{"compound": "gaseous MnCp2", "method": "r2SCAN-D4//ωB97X-D3(BJ)", "remark": "a ground state's spin is unsure", "energy of the doublet relative to the sextet [kJ/mol]": -11.2}
{"compound": "gaseous Fe(tfac)3", "system": "tfac: trifluoroacetylacetonato", "method": "ωB97M-V//PBE0-D3(BJ)", "remark": "a ground state's spin is unsure", "energy of the doublet relative to the sextet [kJ/mol]": 35.2, "energy of the quartet relative to the sextet [kJ/mol]": 65.7}
{"compound": "gaseous Fe(acac)3", "system": "acac: acetylacetonato", "method": "r2SCAN-D4//PBE0-D3(BJ)", "remark": "a ground state's spin is unsure", "energy of the doublet relative to the sextet [kJ/mol]": 13.4, "energy of the quartet relative to the sextet [kJ/mol]": 54.9}
{"compound": "gaseous Fe(Me-amd)3", "system": "Me-amd: N,N'-dimethylacetamidinato", "method": "PBE0-D3(BJ)", "remark": "a ground state's spin is unsure", "energy of the doublet relative to the sextet [kJ/mol]": 21.4, "energy of the quartet relative to the sextet [kJ/mol]": 47.0}